WTi4Ge3 (I4/mcm) by DFT (r2SCAN) -> states at Fermi level with spin-orbit coupling 0.46 per eV per atom
V12Ge3P (Pmmm) by DFT (r2SCAN) -> electrons per atom (filled shells, V 3d) 4.0, band centre from the Fermi level (filled shells, V 3d) -1.51 eV, electrons per atom (filled shells, Ge 4s) 1.3, band centre from the Fermi level (filled shells, Ge 4s) -9.64 eV, electrons per atom (filled shells, Ge 4p) 3.3, band centre from the Fermi level (filled shells, Ge 4p) -3.59 eV
AgScS2 (R-3m) by DFT (r2SCAN) -> volume 19.4 Å³ per atom
FeNaF3 (Cmcm) by r2SCAN+U -> mean Bader basin volume (Na) 7.9 Å³, mean Bader basin volume (Fe) 9.6 Å³, mean Bader basin volume (F) 13.7 Å³